With LDA, we obtain for CuScCaS2Te (Cmcm, no. 63) a calculated energy separation between the highest filled and lowest empty states of 0.000 eV.

With PBEsol, we obtain for a neutral vacant phosphorus site (VP) (site 4 of 6) in Ga7P6Sb (R3m, no. 160) (42 atoms/cell) a calculated energy separation between the highest filled and lowest empty states of 0.000 eV.

With LDA+U, we obtain for a nitrogen-on-sulfur substitution (NS) (site 2 of 3) in CeKSiS4 (P21/m, no. 11) (6.25% N doping) a calculated energy separation between the highest filled and lowest empty states of 1.140 eV.

With RS-DDH, we obtain for a cadmium-on-molybdenum substitution (CdMo) in ε-MoO3 (substituted fraction x = 1/8) a calculated energy separation between the highest filled and lowest empty states of 2.240 eV, a total spin magnetic moment of the cell of 4 Bohr magnetons and a highest spin moment of any atom of 1.688 Bohr magnetons.

With HSEsol, we obtain for a cobalt-on-sulfur substitution (CoS) (site 1 of 3) in ZrS3 (P21/m, no. 11) (substituted fraction x = 1/24) a calculated energy separation between the highest filled and lowest empty states of 0.581 eV, a total spin magnetic moment of the cell of 1 Bohr magnetons and a highest spin moment of any atom of 1.619 Bohr magnetons.

With PBE0, we obtain for a boron-on-germanium substitution (BGe) (5-fold site) in orthorhombic CaGe2O5 (substituted fraction x = 1/8) a calculated energy separation between the highest filled and lowest empty states of 2.818 eV, a total spin magnetic moment of the cell of 1 Bohr magnetons and a highest spin moment of any atom of 0.460 Bohr magnetons.

Calculations on a B substitutional on Cu in Cu₂HgSnTe₄ (I4̄2m) (1-in-8 replacement) with r2SCAN yield a calculated energy separation between the highest filled and lowest empty states of 0.000 eV.

Calculations on Fe substituting for W in hexagonal WSi2 (P6222) (1 in 9) with r2SCAN yield a calculated energy separation between the highest filled and lowest empty states of 0.000 eV.

With LDA, we obtain for an aluminum-on-carbon substitution (AlC) (site 1 of 2) in Y2C3N6 (C2/m, no. 12) (substituted fraction x = 1/9) a calculated energy separation between the highest filled and lowest empty states of 0.395 eV.

With HSE06, we obtain for Al substituting for Ge (site 3 of 3) in SnGe3SeTe3 (Cm) (1 in 18) (remark: doubtful) a calculated energy separation between the highest filled and lowest empty states of 0.000 eV.

Calculations on a cadmium-on-lithium substitution (CdLi) (3-fold site) in Li2O (Pnma, no. 62) (substituted fraction x = 1/32) with M08-SO yield a calculated energy separation between the highest filled and lowest empty states of 3.926 eV, a total spin magnetic moment of the cell of 1 Bohr magnetons and a highest spin moment of any atom of 0.305 Bohr magnetons.

With PBEsol+U, we obtain for α-PbO2 (Pbcn, no. 60) a calculated energy separation between the highest filled and lowest empty states of 0.000 eV.

With r2SCANh, we obtain for Ag substituting for Al (site 1 of 2) in rhombohedral Al4C3 (R-3m) (1 in 16) a calculated energy separation between the highest filled and lowest empty states of 0.000 eV.

Calculations on a carbon-on-nitrogen substitution (CN) (next to 2 In, 2 Sc and 2 Y) in In3Sc4YN8 (C2/m, no. 12) (substituted fraction x = 1/16) with HISS yield a calculated energy separation between the highest filled and lowest empty states of 1.334 eV, a total spin magnetic moment of the cell of 1 Bohr magnetons and a highest spin moment of any atom of 0.605 Bohr magnetons.

With HSE06, we obtain for W substituting for Se in beta-InSe (P63/mmc) (1 in 16) a calculated energy separation between the highest filled and lowest empty states of 0.000 eV, a total spin magnetic moment of the cell of 2 Bohr magnetons and a highest spin moment of any atom of 1.512 Bohr magnetons.

Calculations on a neutral vacant oxygen site (VO) (5-fold site) in NiMg6O8 (Fm-3m, no. 225) (60 atoms/cell) with HSE06 yield a calculated energy separation between the highest filled and lowest empty states of 1.496 eV.

Calculations on a neutral vacant scandium site (VSc) in IrSc3O6 (R-3, no. 148) (40 atoms/cell) with DD-RSH-CAM yield a calculated energy separation between the highest filled and lowest empty states of 2.413 eV, a total spin magnetic moment of the cell of 3 Bohr magnetons and a highest spin moment of any atom of 0.748 Bohr magnetons.

With LDA, we obtain for a barium-on-potassium substitution (BaK) in Ir2K3O6 (R-3, no. 148) (substituted fraction x = 1/12) (remark: doubtful: a missing or small moment may come from starting with too little spin, or none) a calculated energy separation between the highest filled and lowest empty states of 0.000 eV.

Calculations on a nickel-on-aluminum substitution (NiAl) (site 1 of 3) in Al3B3P4As2 (Cm, no. 8) (substituted fraction x = 1/6) with HSE06 yield a calculated energy separation between the highest filled and lowest empty states of 0.000 eV.

With PBEsol+D3(BJ), we obtain for an arsenic-on-nitrogen substitution (AsN) in Sr3NBi (Pm-3m, no. 221) (substituted fraction x = 1/7) a calculated energy separation between the highest filled and lowest empty states of 0.110 eV.

With HSE06, we obtain for a neutral vacant nitrogen site (VN) (site 1 of 4) in ordered In0.75Al0.25N (Pmn21, no. 31) (32 atoms/cell) a calculated energy separation between the highest filled and lowest empty states of 0.000 eV.

Calculations on a lead-on-aluminum substitution (PbAl) in ordered In0.5Al0.5B2N3 (P3m1, no. 156) (substituted fraction x = 1/4) with r2SCAN+rVV10 yield a calculated energy separation between the highest filled and lowest empty states of 0.000 eV.

With r2SCAN+D3(BJ)-ATM, we obtain for Ga8P2As3Sb3 (Pm) a calculated energy separation between the highest filled and lowest empty states of 0.053 eV.

With r2SCAN, we obtain for Cu substituting for Ni in ScNi2B (P3212) (1 in 18) a calculated energy separation between the highest filled and lowest empty states of 0.000 eV.